First-principles data

r²SCAN run on MnFe6Co2 (C2/m), (310) surface finished: work function = 4.0 eV
r²SCAN run on Ga₂ZnIr (No. 136), (111) slab finished: surface energy = 1.3 J/m2
DD-r2SCANH with spin-orbit coupling run on In₂CdGeN₄ (No. 7) finished: calculated band gap = 1.2 eV
at 0 K, r2SCAN run on KTaSi2O7 (P4bm) finished: largest clamped Pockels coefficient r = 18.55 pm/V, clamped n³r in the best direction = 101.6 pm/V, largest clamped n³r over the permittivity along the field = 10.20 pm/V
r²SCAN run on NdCrS3 (Pnma) finished: volume = 19 Å³/atom
r2SCAN with the coupling to phonons run on ThSi2-type BaGe2 (I41/amd), spin-orbit: if heavy finished: Sommerfeld coefficient γ in r2SCAN, with any correction for spin-orbit coupling = 5.12 mJ/(mol K²)
r²SCAN run on Ga₂HgSiAs₄ (No. 82), (100) slab finished: ionization potential = 5.1 eV
the Bethe-Salpeter equation (on r2SCAN's bands) run on BaCsSb (No. 62) finished: binding energy of the lowest singlet exciton by the Bethe-Salpeter equation = 0.150 eV, separation of the lowest singlet from the first that isn't dark = 0.000 meV
GGA-PBEsol run on Al₂PdRh (No. 225), (221) slab finished: work function = 4.5 eV
r²SCAN run on TiFeSr₂O₆ (No. 225) finished: formation energy = -2.8 eV/atom
r2SCAN, from the optical spectrum run on Re₃W₆Ti (No. 129) finished: plasma energy of the free electrons = 4.08 eV
r2SCAN+rVV10 run on Sn₃La₂Pb₃S₁₂ (No. 26) finished: shear modulus = 30 GPa, Young's modulus = 77 GPa
r²SCAN run on CoMgCaH₆ (No. 216) finished: density = 2.89 g/cm³, energy above competing phases = 42 meV/atom, cohesive energy = 2.89 eV/atom, states at Fermi level = 0.11 per eV per atom
r²SCAN run on SrSn2Bi2 (R-3m), (0001) surface finished: surface energy = 0.2 J/m2
r²SCAN run on Ru₃YB₂ (No. 191) finished: mean linear thermal expansion at 300 K in the full quasi-harmonic approximation by r2SCAN = 9.2 10⁻⁶/K, share of the positive part of the expansion at 300 K that modes with a negative Grüneisen parameter cancel, by r2SCAN = 0.00 %, mismatch between 8 × 10⁻⁶/K and the mean linear thermal expansion from 300 to 1000 K by r2SCAN = 1.7 10⁻⁶/K
r²SCAN run on NaTa3N5 (Cmcm), (010) surface finished: work function = 2.0 eV